According to r2SCAN, AgSe2 (Pnnm) has an average volume per atom of 24 Å³/atom. According to r2SCAN, Li₂MnPtO₆ (C2, #5) has a magnitude of the Mn spin magnetic moment with spin-orbit coupling of 2.33 Bohr magnetons, a magnitude of the Pt spin magnetic moment with spin-orbit coupling of 0.43 Bohr magnetons, a magnitude of the O spin magnetic moment with spin-orbit coupling of 0.15 Bohr magnetons and a spin contribution to the total magnetic moment with SOC of 1.14 μB per formula unit. According to r²SCAN+rVV10, Gd-155 Mossbauer data on ordered Cs₀.₅Rb₀.₅GdTe₂ (P6̄m2, #187) has an isomer shift δ at the Gd site referred to a source embedded in SmPd₃ of 0.54 mm/s, a Gd quadrupole interaction eQV_zz of 0.40 mm/s, a zz component of the Gd electric-field-gradient tensor in its principal axis system of 0.91 ×10²¹ V/m² and an EFG asymmetry parameter η at the Gd site of 0.13. At the r2SCAN level, HfTa₃Ga₂ (Fmm2, #42) shows a ρλ figure of merit along the worst transport axis of 27.1 ×10⁻¹⁶ Ω m². According to r2SCAN, MgPt₂In₃ (Pmc2₁, #26) has a ρλ figure of merit along the worst transport axis of 36.1 ×10⁻¹⁶ Ω m². At the r²SCAN+rVV10 shifted to the HSE06 gap level, NaNbOBr4 (C2) shows a calculated onset–gap separation (E_onset − E_gap) of 0.11 eV, a direct absorption onset at α = 10 μm⁻¹ of 2.85 eV, an α at 589 nm (direct transitions only) of 0.00 per μm and a theoretical maximum power conversion efficiency of a 0.5 μm thick solar cell from direct absorption of 9.0 %. According to r2SCAN, LaSc3Co (Pm-3m) has a CIELAB lightness L* of 78, an a* (CIELAB colour) of 0.00, a CIELAB b* of -5 and a chroma C* of 5. According to r²SCAN+rVV10, RhTiTe₄ (C2/m, #12) has a C46 of -0.7 GPa. At the r2SCAN level, Mg₃Rh₂Pt (Cmmm, #65) shows a bulk modulus of 131 GPa. According to r²SCAN+rVV10 shifted to the HSE06 gap, CH₅N₅O₆PbS (P1̄, #2) has a direct absorption onset at α = 1 μm⁻¹ of 4.13 eV, a calculated onset–gap separation (E_onset − E_gap) of 0.17 eV, a direct absorption onset at α = 10 μm⁻¹ of 4.52 eV, an α at 589 nm (direct transitions only) of 0.00 per μm and a theoretical maximum power conversion efficiency of a 0.5 μm thick solar cell from direct absorption of 0.0 %. At the r²SCAN+rVV10 level, Na₃LaNd₂S₆ (C2/m, #12) shows a zz component of the La electric-field-gradient tensor in its principal axis system of 4.32 ×10²¹ V/m², an EFG asymmetry parameter η at the La site of 0.06, an unsigned quadrupole coupling constant (QCC) of La of 21.5 MHz and a highest nuclear quadrupole resonance frequency of lanthanum of 4.60 MHz. According to r²SCAN+rVV10, RuI₂Cl (Amm2, #38) has an absorption cross section per particle volume (C_abs/V) for a small sphere immersed in water, 400 to 700 nm of 13 μm²/μm³ and an absorption cross section per particle volume (C_abs/V) for a small sphere immersed in water, 700 to 1350 nm of 1.8 μm²/μm³.